TASK gives V_O near the a-Al₂O₃/a-InGaZn₄O₇ interface (depth in a-Al₂O₃ = 0.2 Å, relative to interface 1) (remark: one site in one model; shallow levels aren't counted; a nearby site is lower; a lower state of another sort isn't counted; a lower structure may be missing) a q(EF = E_VBM), a-InGaZn₄O₇ of 2 e and a stable charge state at the CBM of amorphous InGaZn₄O₇ of 0.00 e.